Computed values

* BaCuO6I (P312): optB88-vdW calculated widest gap near the Fermi level 2.180 eV, calculated gap between filled and empty levels 0.411 eV
* MgCa2S3 (No. 71), (100) facet, 11.6 Å thick film: DFT-HSE06 surface energy 0.96 J/m²
* Al2InSc2N5 (No. 44), (010) facet, 4.4 Å thick film: DFT-r2SCAN electron affinity 2.21 eV
* VZr4N4 (No. 87), (110) facet, 9.8 Å thick film: PBEsol+DMFT largest lasting moment of a d shell in the paramagnet 0.630 μB, largest instantaneous moment of a d shell 1.907 μB, mass enhancement of the quasiparticles 1.381